When one Co atom on free-standing pristine monolayer 1T-ZrS2 is calculated with HSE06+rVV10 on r2SCAN+rVV10 geometries (remark: not checked against measurements; assumes that the spin changes freely), the cross-layer diffusion barrier starting at the landing site is 2.40 eV.
We ran DD-RSH-CAM on Ta on Ga's site in zinc-blende GaAs (F-43m) and found that its minimum stable charge q$_{min}$ is 0.00 e.
We ran r2SCAN ΔSCF on a Ti atom (bonded to 1 H at 1.97 Å and 5 N at 2.02 to 2.17 Å; bonded to the added H; 4.1 Å into the electrode from the electrode's outer plane) at interstitial H (2.7 Å into the electrode from the electrode's outer plane) in a stack of m-HfO$_2$(010) with TiN(001) top and bottom electrodes and 3.7 additional O atoms per nm² (remark: atoms' shifts narrowly missed their lab check; one small model of the interface) and found that its Ti 2p core-level shift (CLS) referenced to the same atom in the defect-free cell is -0.18 eV.
We ran RPBE-D3//r2SCAN+rVV10 on NH$_3$/Ge(111):Cl, with each top-layer Ge bonded to a single Cl (molecular adsorption, coverage 0.80 nm⁻²) (remark: not checked against measurements) and found that its E$_{ads}$ (negative for stable adsorption) is -0.14 eV.
We ran DFT-r2SCAN on an In atom (bonded to 6 O; 3.89 Å from the defect) at an O vacancy (charge 0; the missing O was bonded to 2 In and 1 Ga; nearest metals In at 1.7 Å, In at 2.1 Å, Ga at 2.4 Å, Ga at 3.1 Å and Ga at 3.4 Å) in a-InGaZnO$_4$ (cooling rate 270 K/ps) (remark: not checked against measurements; a learned potential made the glass; the structure isn't a minimum in HSE06; with the core hole its sign may differ) and found that its initial-state In 1s binding energy relative to the average for indium in the defect-free film is -0.13 eV and its defect-induced initial-state shift in the In 1s binding energy of the same atom is 0.10 eV.
We ran r2SCAN on r2SCAN+rVV10 geometries on a C atom (in C2H5Ga; bonded to 3 H and C) of reacted GaEt3 (split into C2H5Ga (on Rh) and 2 × C2H5 (on Rh)) on clean Rh(111) (1.01 nm⁻² coverage) (remark: other products may be lower; the hole is probably overscreened in this small cell; a charge-transfer final state, so the main line may lie higher) and found that its q$_{Bader}$(C) with the core hole (hole charge included) is -1.10 e and its adsorbate Bader electron gain in the core-hole state (overstates charge transfer) is 0.69.
When adsorbed atomic S on the (111) surface of Pt (Fm$\bar{3}$m, #225) (S at the A-type step, bound to 2 step-edge and 2 step-foot Pt atoms, unreconstructed vicinal (557) surface, terrace width 13.6 Å, one S per 8.3 Å of step length) is calculated with DFT-PBEsol, the z − z(unrelaxed step edge) is -0.18 Å, the in-plane offset Δx from the unrelaxed step edge in the step-down direction is 1.55 Å and the shortest sulfur-platinum distance is 2.31 Å.
We ran LAK on r2SCAN geometries on an O atom (bonded to 2 Ga and 1 Zn; 2.93 Å from the defect) at interstitial H (charge -1; as H on metal; nearest metals Ga at 1.5 Å, Zn at 2.6 Å, Ga at 3.0 Å, Ga at 3.0 Å and Ga at 3.1 Å) in amorphous 1:3:2 indium-gallium-zinc oxide (remark: such values missed their lab check; a learned potential made the glass; usually not the lowest form at this charge) and found that its electric quadrupole coupling constant C_Q of the O-17 nucleus is 4.50 MHz.
When the I2 stacking fault on (0001) in AlN (P6$_3$mc, #186) (stretched by 3% perpendicular to the plane, with the work term for that constant stress included, periodic images 51 Å apart) is calculated with DFT-r2SCAN (remark: not checked against measurements), the theoretical bandgap narrowing is 0.284 eV, the valence band edge shift with respect to the perfect crystal is 0.123 eV and the conduction band offset relative to the perfect crystal (positive upward) is -0.160 eV.
We ran DFT-r2SCAN on a regular Si-O bond near the interface of nitrided SiO2 on 4H-SiC(11-20) (0.7 Å into the amorphous SiO2 from interface 1, total charge 0, reaction: Si-O + H2 → Si-H + H-O) (remark: one path at one site in one model; not checked against measurements) and found that its forward activation energy is 2.46 eV, its E$_a$,rev is 0.56 eV and its ΔE = E$_{final}$ − E$_{initial}$ is 1.89 eV.
We ran DD-PBE0 on HSE06 geometries on the point defect $\mathrm{V_{O}}$ in Si$_2$N$_2$O (Cmc2$_1$, #36) (charge -1, spin 1/2, about C1 symmetry, nucleus: Si with 3 N at 1.79 to 1.84 Å and 1 Si at 2.38 Å, with the most spin) and found that its Voronoi spin population of the atom is 0.279 electrons.
When beryllium-doped wurtzite Zn$_{0.67}$Mg$_{0.33}$O (16.7% of cation sites) (zero stress, one Zn$_{24}$Mg$_{16}$Be$_8$O$_{48}$ SQS supercell, coherent switching path through the planar layered-hexagonal structure) is calculated with r2SCAN+rVV10, the volume per cation site at the transition state is 20.90 Å^3, the saddle-point c/a ratio is 1.344 and the theoretical VBM–CBM gap (at the transition state) is 2.43 eV.
When the point defect $\mathrm{Li_{i}}$ in Cu$_2$O (Pn$\bar{3}$m, #224) is calculated with DFT-HSE06 (remark: this charge state isn't settled), the shortest Li–O separation, defect charge -1 is 2.02 Å.
When VCl3 (R-3) is calculated with rev-vdW-DF2 (remark: has imaginary modes; open d shells are described poorly without a U), the minimum Cl-Cl distance is 3.269 Å and the shortest chlorine-vanadium distance is 2.372 Å.
When Si-N bond scission by aqueous HF in Si(NH$_2$)$_2$F-NHSiH$_3$ (a model cluster for Si3N4) (explicit solvation by 3 further H2O, 1 mol dm⁻³ etchant, by an associative mechanism) is calculated with ωB97M-V/C-PCM//B3LYP-D4 (remark: this method missed its lab check), the G$_{rel}$ of the reactant complex (RC) at 25 °C, with the infinitely separated reactants set to zero is 27.8 kJ/mol, the G(TS1) − G(separated reactants) for Si–F formation at 25 °C is 33.4 kJ/mol, the relative free energy ΔG of the adduct IM1 at 25 °C (separated reactants taken as zero) is -45.1 kJ/mol, the Gibbs free energy of TS2 (Si–O bond formation) relative to the separated reactants at 25 °C is 8.0 kJ/mol, the second-intermediate free energy referenced to the free reactants (adduct, 25 °C) is 4.7 kJ/mol and the Gibbs free energy change at 25 °C from the separated reactants to the third transition state (3 H transfers) is 11.7 kJ/mol.
When SiCl$_3$F* → SiCl$_2$F* + Cl* on C49 TiSi$_2$(021) (Si-terminated, a < c < b setting) is calculated with harmonic transition-state theory on r2SCAN+rVV10//rev-vdW-DF2 (remark: the same calculation in rev-vdW-DF2 missed its lab check on barriers; the saddle is mainly another motion than the bond's breaking), the 200 °C forward rate constant, log10(k/s⁻¹) is 6.1, the 300 °C forward rate constant, log10(k/s⁻¹) is 7.1, the 400 °C forward rate constant, log10(k/s⁻¹) is 7.9, the log₁₀(k_−1/s⁻¹), reverse step, per site with θ = 1 for each reacting adsorbate, T = 300 °C is -3.4 and the log10 of the reactive sticking coefficient at 300 °C is -6.3.
We ran DFT-r2SCAN on an O atom (bonded to 2 In and 1 Ga; to 1 In, 1 Ga and 1 Zn without the defect; 2.78 Å from the defect) at interstitial H (charge +1; as a hydroxyl; nearest metals Ga at 2.5 Å, Ga at 2.5 Å, In at 2.6 Å, Ga at 2.9 Å and Ga at 3.3 Å) in amorphous 1:2:1 indium-gallium-zinc oxide (remark: not checked against measurements; a learned potential made the glass; without the cell's charged background, about 0.2 eV higher per unit of positive charge; with the core hole its sign may differ) and found that its initial-state O 1s binding energy relative to the average for oxygen in the defect-free film is -0.68 eV and its defect-induced initial-state shift in the O 1s binding energy of the same atom is -0.04 eV.
We ran ωB97M-V//ωB97X-D3(BJ) on gaseous InH2(NEt2) (name: (diethylamido)dihydridoindium) and found that its ΔE for cation relaxation from the neutral equilibrium structure is -0.56 eV.
We ran ωB97M-V//ωB97X-D3(BJ) on the gas-phase dissociative ionization e⁻ + InMe(Me-amd) → InMe + Me-amd⁺ (rearranged) + 2 e⁻ (Me-amd: N,N'-dimethylacetamidinato) (remark: not checked against measurements) and found that its 0 K thermochemical threshold energy is 10.12 eV.
When the precursor complex in the gas-phase ligand metathesis of Rh(CH$_2$CHCH$_2$)$_3$ with Al(CH$_3$)$_3$ giving Rh(CH$_2$CHCH$_2$)$_2$(CH$_3$) and Al(CH$_2$CHCH$_2$)(CH$_3$)$_2$ (multiplicity = 1) is calculated with r2SCAN-D4//ωB97X-D3(BJ) (remark: not checked against measurements), the enthalpy relative to the separated reactants at 298 K is -28.7 kJ/mol.
We ran optB88-vdW//r2SCAN+rVV10 on the reaction [C2H3O2]* + Ru(tmm)(CO)3 → [C2H3O2]Ru(tmm)(CO)2* + CO (Ru(tmm)(CO)3 = tricarbonyl(trimethylenemethane)ruthenium) at a full inhibitor layer of acetic acid (bound by AcOH → C2H3O2* + ½ H2; 5.6 per nm²), less one molecule per cell, on bare TiN(100) surface (surface cell area 1.78 nm²) (remark: not checked against measurements; from a constrained structure, not a true saddle; other bonds change too; the true top may be higher) and found that its transition-state energy relative to the separated reactants is 0.89 eV and its reaction barrier from the adsorbed state is 2.04 eV.
We ran r2SCAN+rVV10 on wurtzite AlN with Ca on 8.33% of the cation sites and Si on 8.33% of the cation sites ((0001) film at -3% biaxial strain, one quasi-random Al40Ca4Si4N48 cell) and found that its V/N$_{cation}$ is 20.62 Å^3, its c/a lattice parameter ratio is 1.684, its average internal cell parameter u, in units of c is 0.3730 and its in-plane film stress, averaged over the two in-plane directions (tensile > 0) is -13.9 GPa.
When an H atom (neighbours Ga at 1.60 Å (which has 3 O), Zn at 2.03 Å (4 O); nearest O at 2.52 and 2.71 Å) at an O vacancy holding one H (charge 0; as H on metal; the missing O was bonded to 2 Ga and 1 Zn; nearest metals Zn at 1.9 Å, Ga at 1.9 Å, Ga at 2.3 Å, Zn at 3.3 Å and Ga at 3.3 Å) in Ga-Zn-O in the amorphous phase (Ga:Zn at. ratio 1:1) is calculated with DFT-r2SCAN (remark: a learned potential made the glass; this form is never the stable one in HSE06), the N$_s$↑ − N$_s$↓ in the atom's PAW sphere is 0.003 electrons.
When an interstitial metal impurity, La, in hydrogenated amorphous Si with 10 at.% H (in charge state +2, E$_F$ = (E$_{VBM}$ + E$_{CBM}$)/2, averaged over the most favourable site per cell) is calculated with PBEsol on r2SCAN geometries (remark: not checked against measurements; a learned potential made the glass; charge or spin leaves the guest in some cells; the glass settled further in some cells), the heat of solution relative to bulk La is -1.28 eV and the solution energy relative to a free La atom is -6.02 eV.
We ran r2SCAN-D4//ωB97X-D3(BJ) on the gas-phase DEA pathway from C$_2$H$_3$F to the fragment anion CH$_2$⁻ and its neutral counterpart CHF (parent molecule: fluoroethylene) (remark: not checked against measurements) and found that its 0 K thermochemical threshold energy is 6.24 eV.
When the Σ3 (111)[1-10] symmetric tilt grain boundary in bcc Ta is calculated with DFT-r2SCAN (remark: this method missed its lab check; a lower structure may exist; may depend on the cell's size), the grain boundary energy is 1.348 J/m2 and the area-normalised excess volume is 0.20 Å.
We ran DD-RSH-CAM on P on O's site in tetragonal BaTiO3 (P4mm) (on the 1b site with 2 Ti neighbours at a mean 2.05 Å) (remark: the perfect host is probably unstable at 0 K; an unsure finite-size correction; this method missed its lab check) and found that its (5+/1-) defect level above the top of the valence band is 3.17 eV and its (5+/1-) defect level below the bottom of the conduction band is 1.19 eV.
We ran LDA on r2SCAN+rVV10 geometries on a vacuum-separated HfO$_2$ (101) slab containing 8 cation planes and constructed from the non-centrosymmetric orthorhombic structure (space group Pca2_1) ([001] polar axis, 1×2 in-plane cell, 1 F⁻ per 73 Å² cell added to the positive side, each paired with one F replacing O on the negative side) (remark: not checked against measurements; includes the effect of the field from its faces' net charge) and found that its slab excess energy over the bulk crystal and isolated HF and H$_2$O at 0 K, divided by the combined area of both faces is 1.687 J/m2, its excess energy over the bulk monoclinic (P21/c) polymorph and free HF and H$_2$O molecules at 0 K is 527.7 meV per cation and its ΔE per added surface charge pair vs. the bare slab (HF consumed, H$_2$O released, ΔE < 0 is favorable) is -4.714 eV.
We ran rev-vdW-DF2 on Mo(cyclo[CCHCHCHCHCH])(CO)3 adsorbed on Mo(110) precovered with 11.4 O per nm² (supercell area of 1.75 nm²) (remark: the layer has a lower arrangement that the search missed) and found that its adsorbate net charge from Bader charge analysis is 0.07 e, its ΔΦ$_{ads}$ is -0.60 eV and its highest adsorbate normal-mode frequency (harmonic approximation) is 3116 cm-1.
When the reaction Al(N(CH3)2)3I* → Al(N(CH3)2)2I* + N(CH3)2* on Al-terminated θ-CuAl2(001) is calculated with r2SCAN+rVV10//rev-vdW-DF2 (remark: this method puts whole depositions too far uphill), the ΔE$_r$ (each adsorbed species calculated separately) is -0.35 eV.
When the reaction GeH2* → Ge* + H2(g) (elimination from an adsorbed fragment; the group's H leaves with one of its own H atoms) bridging neighbouring atoms of two dimers in one row (Si and Si) on otherwise H-covered Si(001)-2×1 (2.36 nm² cell) is calculated with r2SCAN+rVV10, the TS distance between the two H atoms that become bonded is 1.24 Å, the transition-state interatomic distance of the Ge–H bond broken in the reaction, smaller of two values is 1.62 Å, the transition-state interatomic distance of the Ge–H bond broken in the reaction, larger of two values is 1.68 Å and the lower bound on the imaginary vibrational wavenumber of the transition state is 1180 cm-1.
We ran HSE06-D3(BJ)//r2SCAN+rVV10 on the reaction MoCl5 → MoCl4* + Cl* at a full inhibitor layer of bis(dimethylamino)dimethylsilane (bound by SiMe2(NMe2)2 + 2 H* → SiC4H13N* + C2H7N; 2.0 per nm²) on native oxide of tungsten, modeled as amorphous WO$_3$ with 4.1 OH per nm² (surface cell area 1.46 nm²) (remark: not checked against measurements; from a constrained structure, not a true saddle; one patch of a glass that a learned potential made; the reference layer relaxed to a lower form) and found that its reaction barrier from the adsorbed state is 0.40 eV.